Calculated properties

| Compound | Symmetry | Theory | Result |
|---|---|---|---|
| CoF3 (cobaltic fluoride) | C2/m, #12 | r2SCAN+U | theoretical lowest direct bandgap 2.49 eV |
| alpha-nitrogen(IV) oxide | - | r2SCAN+D4 | E_latt 45.9 kJ/mol |